Simulation summary

HSE06 run on Sr2AuSbO6 (C2/m, No. 12), same cell size and shape as Sr2AuBiO6 finished: electron effective mass = 2.45 m0
HSE06 run on Sr2CaMgCl8 (Cmmm), -1% biaxial strain in the (100) plane finished: theoretical smallest valence-to-conduction band gap at the same k-point = 6.201 eV, energy relative to the unstrained structure = 1.375 meV/atom, avg. in-plane stress (+ = tension) = -0.743 GPa
r2SCAN run on MgZrCu4 (F-43m, No. 216) finished: formation enthalpy = -0.16 eV atom⁻¹
r2SCAN run on Y2GdScS6 (C2/m) (remark: doubtful: it includes the strain energy of another functional's geometry) finished: formation enthalpy = -2.33 eV atom⁻¹